{"formula": "Cl_O defect in a-In-Ga-Zn-O with a cation ratio of In:Ga:Zn = 1:1:4", "case": "O site originally coordinated by two Ga at 1.85 and 1.85 Å and one Zn at 1.92 Å", "xc": "HSE06", "remark": "a learned potential made the glass; not checked against measurements; one site in one model", "V_O filling energy per ½Cl2 (charge 0 vacant, +1 occupied, εF at the CBM, negative if energy is released) [eV]": -1.66, "V_O filling energy per ½Cl2 (charge +2 vacant, +1 occupied, εF at the CBM, negative if energy is released) [eV]": -1.95}